- Ruddlesden-Popper Sr2SnO4 (space group I4/mmm), at 3 GPa: WC harmonic mean of the directional hole effective masses 1.329 m0
- AuAlS₂ (space group I-42d): r²SCAN harmonic mean of the directional hole effective masses 0.769 m0
- ScBiTe3 (space group P-1): PBEsol harmonic mean of the directional hole effective masses 0.371 m0
- AgCd₂SbSe₄ (space group Cm): TASK (remark: doubtful) harmonic mean of the directional hole effective masses 1.021 m0
- BeZn₃S₃Se (space group Cm): PBEsol harmonic mean of the directional hole effective masses 0.462 m0, G_VRH 36.54 GPa, Young's modulus E in the Hill approximation 94.78 GPa, isotropic Poisson ratio (VRH) 0.297, polycrystalline longitudinal sound velocity 5.469 km s⁻¹
- ScBN₂ (space group P3m1): PBEsol+SOC harmonic mean of the directional hole effective masses 0.973 m0
- GaBP₂ (space group P-4m2): TASK harmonic mean of the directional hole effective masses 0.231 m0
- C20H20S2 (space group P-1), at 2 GPa: r2SCAN+D3(BJ) (remark: doubtful) harmonic mean of the directional hole effective masses 2.031 m0
- InSbP₂O₈ (space group C2/m): mBJ (remark: doubtful) harmonic mean of the directional hole effective masses 5.091 m0
- Ga3Al2P4As (space group R3m), +1% biaxial strain in the (0001) plane: r²SCAN harmonic mean of the directional hole effective masses 0.261 m0
- Bi₂Si₃S₉ (space group P6₃/m): r2SCAN+D3(BJ) harmonic mean of the directional hole effective masses 3.049 m0
- FeP₄ (space group C222₁): TASK (remark: doubtful) harmonic mean of the directional hole effective masses 0.814 m0
- 8H-ZnS, +1.2% biaxial strain in the (11-20) plane: LDA harmonic mean of the directional hole effective masses 0.410 m0 [lab value: unstrained ZnS (phase not stated): hole mass = 0.57 m_e (average weighted mass)]
- orpiment (As₂S₃), -2.4% uniaxial strain along [001]: rev-vdW-DF2 harmonic mean of the directional hole effective masses 0.764 m0, strain energy 3.775 meV atom⁻¹, uniaxial stress (tension positive) -2.192 GPa
- Cd7ZnSeTe7 (space group R3m): r²SCAN harmonic mean of the directional hole effective masses 0.246 m0
- wurtzite GaP, +3.38% shear strain between [1-100] and [11-20]: r²SCAN harmonic mean of the directional hole effective masses 0.288 m0, strain energy 4.256 meV atom⁻¹, stress in shear 1.999 GPa [lab value: unstrained GaP (F-43m): hole mass = 0.6 m_e (weighted average)]
- BeCd₃Zn₆S₁₀ (space group Pm): r²SCAN harmonic mean of the directional hole effective masses 0.638 m0
- Cs₂NaNF₆ (space group Fm-3m): rev-vdW-DF2 (remark: doubtful) harmonic mean of the directional hole effective masses 6.771 m0
- C₂H₆O₆ (space group P2₁/c), at 6 GPa: vdW-DF-cx harmonic mean of the directional hole effective masses 1.504 m0
- Ge₃SnSeTe₃ (space group R3m): PBEsol (remark: doubtful) harmonic mean of the directional hole effective masses 0.082 m0
- In4SiO8 (space group C2/m), at 16 GPa: WC (remark: doubtful) harmonic mean of the directional hole effective masses 4.667 m0
- Pb5S4Se (space group I4/m): MGGAC harmonic mean of the directional hole effective masses 0.138 m0
- Cs2LiFeCl6 (space group Fm-3m): WC (remark: not the ground state; doubtful) harmonic mean of the directional hole effective masses 1.140 m0
- p-chloranil (C₆Cl₄O₂): LDA (remark: doubtful) harmonic mean of the directional hole effective masses 2.354 m0
- K₆H₂ClF₃ (space group Cm): r2SCAN+D3(BJ) (remark: doubtful) harmonic mean of the directional hole effective masses 6.816 m0
- C₁₈H₈B₂N₄O₄ (space group P-1), at 1 GPa: EV93 (remark: doubtful) harmonic mean of the directional hole effective masses 1.077 m0
- Li₂PdS₂ (space group Cmc2₁): PBEsol harmonic mean of the directional hole effective masses 0.878 m0, G_VRH 14.83 GPa, Young's modulus E in the Hill approximation 40.24 GPa, isotropic Poisson ratio (VRH) 0.357
- Rb₂InAsBr₆ (space group R-3): LDA harmonic mean of the directional hole effective masses 0.095 m0
- Cs₂CoSeSF (space group Cm), +2% uniaxial strain along [11-20], other dimensions held: r²SCAN (remark: doubtful) harmonic mean of the directional hole effective masses 2.051 m0
- monoclinic Ga2S3 (space group Cc), +2.25% shear strain between [001] and [010]: r²SCAN (remark: doubtful) harmonic mean of the directional hole effective masses 0.880 m0
- C₁₄H₈O₂ (space group P2₁/c), at 0.5 GPa: HSE06+D3 (remark: doubtful) harmonic mean of the directional hole effective masses 2.602 m0
- Zn₄AtI₇ (space group Cm): r2SCAN+rVV10 (remark: doubtful) harmonic mean of the directional hole effective masses 0.708 m0